r²SCAN+rVV10 with HSE06 band edges gives the InSe(0001) (P63/mmc)/cubic CdS(111)A interface a valence-band edge of the film above that of the substrate of -0.22 eV and a conduction-band edge of the film above that of the substrate of -1.21 eV. r²SCAN+rVV10 with HSE06 band edges predicts that orthorhombic Y3Ge5(011) on a monoclinic InGa3N4(010) [wurtzite (11-20)] substrate (remark: this method failed a lab check: a barrier's change between two metals on one substrate) has an n-type barrier height of 0.31 eV and a p-type barrier height of 1.88 eV. r²SCAN with HSE06 band edges gives MoIr on AlGaN2(000-1) (remark: this method failed its lab check) an n-type barrier height of 2.09 eV and a p-type barrier height of 2.09 eV. r2SCAN meta-GGA predicts that a Ta3Pt gate on a-HfSiO4 (remark: a learned potential made the glass; this method failed a lab check: effective work function on HfO₂) has an effective work function of 4.270 eV. r²SCAN+rVV10 gives Pd(111)/X1 oxyorthosilicate-structured La2SiO5(−101) (remark: this method failed a lab check: a work of adhesion's change between two substrates) an interfacial work of separation of 1.17 J/m^2, an interfacial work of adhesion (bounded above by 2γ of the metal) of 1.17 J/m^2 and a wetting angle θ of 112 °. HSE06 with spin–orbit coupling gives In0.125Ga0.875Sb/Al0.375Ga0.625Sb on GaSb(001) a conduction-band edge of the second layer above that of the first layer of 0.396 eV, a valence-band edge of the first layer above that of the second layer of 0.210 eV, a theoretical band gap of the first layer of 0.453 eV and a theoretical band gap of the second layer of 1.058 eV. r²SCAN+rVV10 gives RuAl(110)/rock salt-structured NaCl(110) (remark: this method failed a lab check: a work of adhesion's change between two substrates) an interfacial work of separation of 0.53 J/m^2, an interfacial work of adhesion (bounded above by 2γ of the metal) of 0.53 J/m^2 and a wetting angle θ of 144 °. r²SCAN+rVV10 gives a hexagonal V2AlC(0001)/monoclinic Ga4GeO8(20-1) stack a shortest nearest-neighbor distance across the interface of 1.95 Å and an interface dipole of -1.51 eV. HSE06 hybrid DFT predicts that N impurity on the O site at the Pt(110)/β-Ga2O3(100) interface (1.89×10¹⁴ atoms/cm²) (remark: a nearly equal site gives another shift; an idealized interface; the same calculation in r2SCAN failed its lab check on Si and Ge) has an electron injection barrier at the contact of 1.52 eV and a Schottky barrier height to p-type material, φ_Bp of 2.67 eV. r²SCAN+rVV10 predicts that a tetragonal MoSi2(001)/SiO2(001) (P41212) stack has a shortest nearest-neighbor distance across the interface of 1.66 Å. HSE06 with spin–orbit coupling predicts that Hg0.5Zn0.5S0.0625Se0.9375/Mg0.625Zn0.375Se, pseudomorphic on InP(001) has a conduction-band edge of the second layer above that of the first layer of 1.296 eV, a valence-band edge of the first layer above that of the second layer of 0.737 eV, a theoretical band gap of the first layer of 0.876 eV and a theoretical band gap of the second layer of 2.909 eV. r2SCAN meta-GGA predicts that a crystalline Mo3VN4 gate on a-ZrO2, with 2 interfacial O atoms per nm² (remark: a learned potential made the glass; this method failed its lab check) has an effective work function of 4.443 eV. r2SCAN meta-GGA gives the a-LaYO3/GaN interface (remark: a learned potential made the glass) a gate dielectric density of 5.471 g/cm³ and a high-frequency dielectric constant of the insulator of 3.926. r²SCAN+rVV10 predicts that a cubic YZn(111)/orthorhombic TiGe2(010) stack has an interfacial work of separation of 2.81 J/m^2, a shortest nearest-neighbor distance across the interface of 2.84 Å and a junction contact potential of -2.09 eV. r²SCAN+rVV10 predicts that a tetragonal TiAl3(001)/L12 ThRh3(100) stack has an interfacial work of separation of 5.52 J/m^2, a shortest nearest-neighbor distance across the interface of 2.41 Å and a junction contact potential of -0.60 eV. r²SCAN+rVV10 with HSE06 band edges predicts that the A-type Nd2O3(0001)/cubic RuSi(100) interface (remark: 4f levels left out) has a valence-band edge of the film above that of the substrate of -2.70 eV and a conduction-band edge of the film above that of the substrate of 1.88 eV.